DFT results

Formula, Space group, Method, Result
ZrFe4Si2(211) surface, "Pnnm, orthorhombic", r2SCAN, work function 4.3 eV
P-4m2 CdZnTe2(100) [zincblende (110)] on P42/mnm GeO2(110), -, r2SCAN+rVV10 with HSE06 band edges, valence offset (film less substrate) 3.09 eV; conduction offset (film less substrate) 0.872 eV
"TiAl3(001) [I4/mmm] on a LaAlO3(01-12) [R-3c] substrate, lattice match 3", -, r2SCAN+rVV10, shortest distance across 1.86 Å
InGaAl2O6, C2/c, r2SCAN, shear modulus 66 GPa; Young's modulus 168 GPa